1. YPoBr [Pmmn]: r²SCAN+rVV10 formation energy -1.7 eV per atom
2. YW2Si2C [P4/mmm, #123]: r²SCAN colour CIELAB (L*) 79, colour CIELAB (a*) -4, colour CIELAB (b*) 6, colour CIELAB (C*) 7
3. Y4Te3S [R-3m, #166]: r²SCAN+rVV10 field gradient Vzz (S) -1.49 ×10²¹ V/m², field gradient's asymmetry (S) 0.00, quadrupole coupling size (S) 2.51 MHz, highest NQR line (S) 1.25 MHz
4. KIrP [P4/nmm, #129]: r²SCAN+rVV10 permittivity at 633 nm (ε1) 3.0, permittivity at 633 nm (ε2) 4.4
5. BaMgPdSn2 [P4/nmm, #129]: r²SCAN shear modulus 30.3 GPa, Young's modulus 77.1 GPa, Poisson ratio 0.27, density 6.29 g/cm³, hydrostatic bulk modulus 56.0 GPa, universal anisotropy index 0.28
6. Hf4CuZn [P4/mmm, #123]: r²SCAN resistivity times mean free path along worst axis 31.9 ×10⁻¹⁶ Ω m²
7. Ca8Cu2Al [C2/m, #12]: r²SCAN plasma frequency 2.28 eV, rms Fermi velocity 3.22 ×10⁵ m/s, resistivity times mean free path 32.5 ×10⁻¹⁶ Ω m², lowest plasma frequency 2.08 eV, highest plasma frequency 2.39 eV, resistivity times mean free path along best axis 30.1 ×10⁻¹⁶ Ω m²
8. Sr3ZnAl [Cmcm]: r²SCAN+rVV10 permittivity at 633 nm (ε1) -7.4, permittivity at 633 nm (ε2) 9.4
9. Sr2ScMoO6 [P21/c]: r²SCAN+U gap slope with pressure -4.7 meV/GPa, computed gap slope with log volume 0.75 eV, log moment slope with log volume 0.39, hydrostatic bulk modulus 160 GPa
10. La7Pt4Au [Cm]: r²SCAN plasma frequency 2.23 eV, rms Fermi velocity 2.76 ×10⁵ m/s, resistivity times mean free path 29.3 ×10⁻¹⁶ Ω m², lowest plasma frequency 2.03 eV, highest plasma frequency 2.43 eV, resistivity times mean free path along best axis 25.5 ×10⁻¹⁶ Ω m²
11. KNaCe2Se4 [P2/m, #10]: r²SCAN+rVV10 shifted to the HSE06 gap onset of direct absorption at 1 per μm 2.99 eV, computed onset above band gap 0.01 eV, onset of direct absorption at 10 per μm 5.04 eV, direct absorption at 589 nm 0.00 per μm, efficiency of an ideal solar cell 0.5 μm thick by direct absorption 3.4 %
12. Mg3InGa [P2_1/m, #11]: r²SCAN formation energy -0.1 eV per atom